Simulation summary

SevenNet-l3i5 (machine-learned potential) gives a V_{Cd}[0] center in orthorhombic Pb₂CdTe₃ (space group Immm) (30 atoms per supercell, pure elements as reference) a formation energy E_f of 0.8 eV. BEEF-vdW predicts that a V_{Te}[0] center (next to 3 Ag and 3 Sb) in trigonal AgSbTe₂ (space group P3̄m1) (36 atoms per supercell, pure elements as reference) (remark: doubtful: it includes the strain energy of another functional's geometry) has a formation energy E_f of -0.1 eV. MS-B86bl predicts that a neutral C interstitial in Fe3Co4 (space group I4/mmm) (35-atom cell, Fe-rich) (remark: doubtful: it includes the strain energy of another functional's geometry) has a formation energy E_f of 2.0 eV. r2SCAN+rVV10 gives a neutral Cr-on-Co antisite (site 4 of 4) in Hf3CrCo8 (space group R3m) (36-atom cell, from the pure elements) (remark: doubtful: it includes the strain energy of another functional's geometry) a formation energy E_f of 0.8 eV.